DFT results

Formula	System	Functional	Remark	Te 3d core-level shift relative to the perfect crystal [eV]	Initial-state Te 3d binding-energy shift with respect to the pristine crystal [eV]	Final-state relaxation contribution to the Te 3d BE shift from the perfect-lattice value [eV]
CdTe	Sb_Cd, charge +1, atom: Te with 3 Cd at 2.89 Å and 1 Sb at 2.97 Å, 3.0 Å from the defect	r²SCAN ΔSCF	such values missed their lab check, which had only other elements	0.32	0.60	-0.28